Simulation summary

- fluorinated anatase TiO2(001) carrying 4.7 atop F per square nanometre, after uptake of 0.8 HF per square nanometre, 1.28 nm² surface cell: r2SCAN+rVV10 (remark: a rebuilt layer, which a real surface needn't reach; from a provisional projection) mean ICOHP of the intact back bonds to Ti before the modification (surface O bonded to 1 H of the added atoms) -5.91 eV, mean ICOHP of the intact back bonds to Ti after the modification (surface O bonded to 1 H of the added atoms) -6.83 eV